{"formula": "GaN(10-10) facet whose top Ga atoms each carry one NH2 and whose top N atoms each carry one H", "case": "etch step *Ga + *NH2 + HF(g) → *Ga-F + NH3(g) (HF turning NH2 into NH3; once the site has reacted with 1 HF), cell area 0.99 nm²", "xc": "r²SCAN+rVV10", "remark": "the saddle covers only a later part of the step; the saddle may be that of another motion", "zero-point correction to the activation barrier (from the start of the path) [eV]": -0.07, "change in zero-point energy from the separated reactants to the transition state [eV]": 0.03}
{"formula": "amorphous In-Zn oxide (In:Zn = 1:1)", "case": "In atom (bonded to 5 O; 2.88 Å from the defect) at an O vacancy holding one H (charge +1; as H on metal; the missing O was bonded to 3 In and 1 Zn; nearest metals Zn at 1.8 Å, In at 2.2 Å, In at 2.3 Å, In at 2.8 Å and In at 2.9 Å)", "xc": "r2SCAN", "remark": "such values missed their lab check, which had only other elements; a learned potential made the glass", "¹¹⁵In quadrupole coupling C_Q (eQV_zz/h) [MHz]": 78, "electric field gradient asymmetry parameter": 0.51}
{"formula": "a-SiO2 terminated by OH at an areal density of 4.1 nm⁻²", "case": "band of the bend of OH bonded to Si (the highest in wavenumber of 3 such; one mode per cell) at the reacting site before the step O-H* + SiMe3(OEt) → O-SiMe2(OEt)* + CH4, 1.5 nm² surface cell", "xc": "rev-vdW-DF2", "remark": "such values missed their lab check in r2SCAN+rVV10; one small patch, and a learned potential made the glass", "harmonic frequency [cm⁻¹]": 1143}
{"formula": "bare Mo(110)", "case": "Si atom (bonded to 2 H, and to 4 Mo of the surface) of intact adsorbed SiH2, coverage 0.89 per nm²", "xc": "RPBE ΔSCF on r²SCAN+rVV10 geometries", "remark": "not checked against measurements; at best metastable, as a reacted form is lower", "XPS chemical shift of Si 2p3/2 vs. Si bonded to 2 H in SiH2(g) (adsorbate-free surface work function added) [eV]": -4.66}
{"formula": "monoclinic HfO2", "sg": "P21/c", "case": "Lu on Hf's site next to Lu on Hf's site, charge -1, spin 1/2, about C1 symmetry, nucleus: O with 2 Hf at 2.00 to 2.09 Å and 1 Lu at 2.16 Å, 2.81 Å from the atom with the most spin", "xc": "DD-PBE0 on HSE06 geometries", "remark": "this charge is never the stable one", "a_iso(¹⁷O) [MHz]": -5.40, "uniaxial hyperfine constant b of the oxygen-17 nucleus (A∥ = a + 2b) [MHz]": -5.15, "e²qQ/h for ¹⁷O [MHz]": 1.06, "Voronoi atomic spin population ρ [electrons]": 0.028}
{"formula": "clean Ge(111)-2×2 with adatoms", "case": "reaction AlCl3(g) → AlCl2* + Cl* (dissociative adsorption; AlCl2 goes to the Ge rest atom and Cl to the Ge adatom) at an adatom and the nearest rest atom (bare Ge and bare Ge), 1.66 nm² cell", "xc": "r²SCAN+rVV10", "remark": "not checked against measurements", "pre-reaction adsorption energy, negative when bound [eV]": -1.63, "reaction energy ΔE, separated reactants → product [eV]": -0.76}
{"formula": "OH-terminated α-Al2O3(0001) with 15.3 bridging OH nm⁻²", "case": "band of the antisymmetric Ru-C stretch of C bonded to O and Ru (mixed with the skeletal bend at C bonded to three C and Ru; the higher in wavenumber of 2 such; one mode per cell) at the reacting site after the step Ru(dmbd)(CO)3 → Ru(dmbd)(CO)2* + CO (dmbd = 2,3-dimethylbutadiene), 1.4 nm² surface cell", "xc": "r²SCAN+rVV10", "remark": "such values missed their lab check in r2SCAN+rVV10; the product may have lower forms", "harmonic frequency [cm⁻¹]": 505}
{"formula": "hydroxylated monoclinic ZrO2(-111), with 4.5 bridging OH per nm²", "case": "reaction O-H* + (O)2Zr(NEtMe)2* → (O)3Zr(NEtMe)* + HNEtMe (later ligand exchange; following O-H* + Zr(NEtMe)4 → O-Zr(NEtMe)3* + HNEtMe and then O-H* + O-Zr(NEtMe)3* → (O)2Zr(NEtMe)2* + HNEtMe; the grafted Zr is bonded to four O of the surface), 1.33 nm² cell", "xc": "r²SCAN+rVV10", "remark": "the initial surface has a lower form", "highest occupied level of the slab relative to the vacuum level before the reaction [eV]": -5.35, "vacuum-referenced LUMO level of the slab prior to the reaction [eV]": -1.98}